Compound & System & Method & Remark & Result \\
\hline
amorphous In-Ga-O with In:Ga = 3:1 & In atom (bonded to 6 O; 3.69 Å from the defect) at an O vacancy holding two H (charge +2; as one H on metal and a hydroxyl; the missing O was bonded to 2 In and 2 Ga; nearest metals Ga at 2.0 Å, In at 2.2 Å, Ga at 2.2 Å, In at 2.7 Å and Ga at 3.4 Å) & r²SCAN & such values missed their lab check, which had only other elements; a learned potential made the glass & quadrupole coupling C_Q of ¹¹⁵In -254 MHz; field-gradient asymmetry η 0.84 \\
amorphous In-Ga-O with In:Ga = 1:1 & O atom (neighbours In at 2.12 Å (which has 5 O), In at 2.17 Å (6 O), In at 2.20 Å (6 O), In at 2.30 Å (6 O)), sample 3, generated by quenching, no defect introduced, smeared by 1 eV, energy axis anchored to the peak position measured for ZnO & r²SCAN with half a core hole & not checked against measurements; a learned potential made the glass & peak cross-section of the O K-edge absorption (1st of 4 peaks) 1.18 Mb; peak cross-section of the O K-edge absorption (2nd of 4 peaks) 1.06 Mb; peak cross-section of the O K-edge absorption (3rd of 4 peaks) 0.89 Mb; peak cross-section of the O K-edge absorption (4th of 4 peaks) 0.39 Mb \\
amorphous In-Ga-O with In:Ga = 2:1 & In atom (bonded to 5 O; 2.97 Å from the defect) at an O vacancy holding one H (charge +1; as H on metal; the missing O was bonded to 1 In and 2 Ga; nearest metals Ga at 2.1 Å, Ga at 2.5 Å, In at 3.1 Å, Ga at 3.2 Å and Ga at 3.6 Å) & r²SCAN & such values missed their lab check, which had only other elements; a learned potential made the glass & quadrupole coupling C_Q of ¹¹⁵In 264 MHz; field-gradient asymmetry η 0.37 \\
surface reaction CH$_{3}$N(CH$_{2}$)CH$_{3}$_ads → CH$_{3}$N(CH$_{2}$)CH$_{2}$_ads + H_ads on Al$_{3}$Sc(111), Al/Sc termination & - & optB88-vdW//rev-vdW-DF2 & not checked against measurements & reaction energy (each species adsorbed separately) -0.11 eV \\